Computed values

HSE06 on r²SCAN geometries gives an O atom (bonded to 2 In and 2 Zn; 3.14 Å from the defect) at an O vacancy holding two H (charge +2; as one H on metal and a hydroxyl; the missing O was bonded to 3 Zn; nearest metals Zn at 1.8 Å, Zn at 2.2 Å, Zn at 2.5 Å, Zn at 3.2 Å and In at 3.7 Å) in amorphous InGaZnO4 (cooled at 270 K/ps) (remark: such values missed their lab check; a learned potential made the glass) a NQCC C_Q for ¹⁷O of -2.29 MHz. DFT-r2SCAN predicts that an O atom (bonded to 3 In; 3.39 Å from the defect) at interstitial H (charge -1; as a hydroxyl; nearest metals In at 2.2 Å, In at 2.4 Å, In at 2.5 Å, In at 3.0 Å and In at 3.4 Å) in amorphous In₂O₃ (remark: such values missed their lab check; a learned potential made the glass; it may ionize in a larger cell; metals trap two of the electrons, and in HSE06 such forms are almost never as stable as charge +1) has a NQCC C_Q for ¹⁷O of 3.94 MHz and an electric field gradient asymmetry parameter of 0.53. HSE06 on r²SCAN geometries gives an O atom (bonded to 2 In and 2 Zn; 3.53 Å from the defect) at an O vacancy holding two H (charge +2; as one H on metal and a hydroxyl; the missing O was bonded to 1 In and 3 Zn; nearest metals Zn at 2.0 Å, Zn at 2.0 Å, In at 2.1 Å, Zn at 2.4 Å and Zn at 3.6 Å) in amorphous phase of In-Ga-Zn-O with 1:1:2 cation stoichiometry (remark: such values missed their lab check; a learned potential made the glass) a NQCC C_Q for ¹⁷O of -2.78 MHz. HSE06 on r²SCAN geometries gives an O atom (bonded to 1 In and 2 Ga; to 1 In, 2 Ga and 1 Zn without the defect; 3.45 Å from the defect) at interstitial H (charge +1; as a hydroxyl; nearest metals Zn at 2.3 Å, Ga at 2.5 Å, In at 2.7 Å, Zn at 2.8 Å and Ga at 3.0 Å) in amorphous phase of In-Ga-Zn-O with 1:2:1 cation stoichiometry (remark: such values missed their lab check; a learned potential made the glass; includes a lasting rearrangement of the glass) a NQCC C_Q for ¹⁷O of 6.64 MHz. LAK on r²SCAN geometries gives an O atom (bonded to 1 In and 2 Ga; to 1 In, 2 Ga and 1 Zn without the defect; 1.84 Å from the defect) at interstitial H (charge +1; as a hydroxyl; nearest metals Zn at 2.2 Å, Ga at 2.5 Å, Ga at 2.8 Å, Zn at 2.8 Å and In at 3.0 Å) in amorphous phase of In-Ga-Zn-O with 3:1:2 cation stoichiometry (remark: such values missed their lab check; a learned potential made the glass) a NQCC C_Q for ¹⁷O of 4.11 MHz. DFT-r2SCAN predicts that an O atom (bonded to 1 In and 3 Zn; 3.27 Å from the defect) at an O vacancy (charge +2; the missing O was bonded to 3 In; nearest metals In at 2.1 Å, In at 2.3 Å, In at 2.9 Å, Zn at 2.9 Å and Zn at 3.1 Å) in amorphous indium zinc oxide with an atomic In:Zn ratio of 1:5 (remark: such values missed their lab check; a learned potential made the glass; includes a lasting rearrangement of the glass) has a NQCC C_Q for ¹⁷O of 1.79 MHz and an electric field gradient asymmetry parameter of 0.81. DFT-r2SCAN gives an O atom (neighbours Ga at 1.81 Å (which has 4 O), In at 2.13 Å (6 O), In at 2.18 Å (4 O); 2.62 Å from the defect) at an O vacancy holding one H (charge +1; as H on metal; the missing O was bonded to 3 In and 1 Ga; nearest metals In at 2.1 Å, Ga at 2.2 Å, In at 2.3 Å, In at 2.7 Å and Zn at 3.0 Å) in amorphous phase of In-Ga-Zn-O with 4:1:1 cation stoichiometry (remark: such values missed their lab check; a learned potential made the glass) a NQCC C_Q for ¹⁷O of 5.41 MHz and an electric field gradient asymmetry parameter of 0.30. DFT-r2SCAN predicts that an O atom (bonded to 1 Ga and 3 Zn; 2.71 Å from the defect) at an O vacancy holding two H (charge +2; as one H on metal and a hydroxyl; the missing O was bonded to 1 In, 1 Ga and 2 Zn; nearest metals Zn at 1.8 Å, Zn at 2.0 Å, Ga at 2.2 Å, In at 2.9 Å and Zn at 3.3 Å) in amorphous phase of In-Ga-Zn-O with 2:1:2 cation stoichiometry (remark: such values missed their lab check; a learned potential made the glass) has a NQCC C_Q for ¹⁷O of -3.72 MHz and an electric field gradient asymmetry parameter of 0.57. r²SCAN with semicore states gives an O atom (bonded to 2 In, 1 Ga and 1 Zn at 1.90 to 2.35 Å) in amorphous In-Ga-Zn oxide (In:Ga:Zn = 5:1:3) (defect-free, quenched sample 4) (remark: such values missed their lab check; a learned potential made the glass) a NQCC C_Q for ¹⁷O of 2.63 MHz. LAK on r²SCAN geometries gives an O atom (bonded to 4 In; to 3 In without the defect; 2.98 Å from the defect) at an O vacancy holding one H (charge +1; as H on metal; the missing O was bonded to 1 In and 2 Ga; nearest metals Ga at 1.7 Å, In at 2.2 Å, Ga at 2.8 Å, In at 3.4 Å and Ga at 3.6 Å) in amorphous indium gallium oxide with an atomic In:Ga ratio of 1:1 (remark: such values missed their lab check; a learned potential made the glass; includes a lasting rearrangement of the glass) a NQCC C_Q for ¹⁷O of -3.28 MHz. HSE06 on r²SCAN geometries predicts that an O atom (bonded to 4 Ga; to 3 Ga without the defect; 3.91 Å from the defect) at an O vacancy holding one H (charge +1; as H on metal; the missing O was bonded to 3 Ga; nearest metals Ga at 1.7 Å, Ga at 2.0 Å, Ga at 2.0 Å, Ga at 2.9 Å and Ga at 3.1 Å) in amorphous Ga₂O₃ (remark: such values missed their lab check; a learned potential made the glass) has a NQCC C_Q for ¹⁷O of -3.34 MHz. LAK on r²SCAN geometries gives an O atom (bonded to 1 In, 1 Ga and 1 Zn; 3.67 Å from the defect) at an O vacancy (charge 0; the missing O was bonded to 1 In, 1 Ga and 1 Zn; nearest metals Ga at 1.7 Å, In at 1.8 Å, Zn at 2.5 Å, Zn at 3.3 Å and Zn at 3.5 Å) in amorphous In-Ga-Zn oxide (In:Ga:Zn = 1:3:6) (remark: such values missed their lab check; a learned potential made the glass) a NQCC C_Q for ¹⁷O of 4.66 MHz. LAK on r²SCAN geometries predicts that an O atom (bonded to 3 Ga; 3.57 Å from the defect) at interstitial H (charge +1; as a hydroxyl; nearest metals Ga at 2.3 Å, Zn at 2.3 Å, Ga at 2.4 Å, Ga at 2.6 Å and Zn at 2.8 Å) in amorphous Ga-Zn oxide (Ga:Zn = 1:1) (remark: such values missed their lab check; a learned potential made the glass) has a NQCC C_Q for ¹⁷O of 5.77 MHz. DFT-r2SCAN gives an O atom (bonded to 4 In at 2.17 to 2.27 Å) in amorphous phase of In-Ga-Zn-O with 10:1:1 cation stoichiometry (defect-free quenched configuration #4) (remark: such values missed their lab check; a learned potential made the glass) a NQCC C_Q for ¹⁷O of 2.96 MHz and an electric field gradient asymmetry parameter of 0.64. LAK on r²SCAN geometries predicts that an O atom (bonded to 1 In, 2 Ga and 1 Zn; to 1 In and 3 Ga without the defect; 2.59 Å from the defect) at an O vacancy holding one H (charge -1; as H on metal; the missing O was bonded to 1 In, 2 Ga and 1 Zn; nearest metals Zn at 1.5 Å, Ga at 1.8 Å, Ga at 2.1 Å, Zn at 2.6 Å and In at 3.6 Å) in amorphous phase of In-Ga-Zn-O with 2:3:1 cation stoichiometry (remark: such values missed their lab check; a learned potential made the glass; metals trap two of the electrons, and in HSE06 such forms are almost never as stable as charge +1; the sign means little, as η is near 1) has a NQCC C_Q for ¹⁷O of 4.03 MHz. LAK on r²SCAN geometries predicts that an O atom (bonded to 3 In and 1 Ga at 1.99 to 2.24 Å) in amorphous phase of In-Ga-Zn-O with 3:1:1 cation stoichiometry (defect-free quenched configuration #4) (remark: such values missed their lab check; a learned potential made the glass) has a NQCC C_Q for ¹⁷O of -1.19 MHz.